hexagonal tungsten boride W5B21 (P6_3/m, No. 176) was studied in GGA-PBEsol (remark: in the model cell's axes, which needn't be the real crystal's), where its elastic constant C11 equals 628 GPa, its elastic constant C12 equals 116 GPa, its elastic constant C13 equals 153 GPa, its elastic constant C33 equals 552 GPa, its elastic constant C44 equals 269 GPa and its elastic constant C66 equals 256 GPa.

Within HSE06+D3, Cs2KMnF6 (Fm-3m) (remark: in the listed cell's axes, as a mean over any domains of the calculated I4/mmm structure) is found to have an elastic constant C11 of 74.6 GPa, an elastic constant C12 of 21.5 GPa, an elastic constant C13 of 21.5 GPa, an elastic constant C33 of 74.6 GPa, an elastic constant C44 of 15.8 GPa and an elastic constant C66 of 15.8 GPa.

monoclinic B4C (Cm, No. 8) was studied in r²SCAN (remark: in the model cell's axes, which needn't be the real crystal's), where its elastic constant C11 equals 522 GPa, its elastic constant C12 equals 96.9 GPa, its elastic constant C13 equals 92.2 GPa, its elastic constant C33 equals 576 GPa, its elastic constant C44 equals 216 GPa and its elastic constant C66 equals 197 GPa.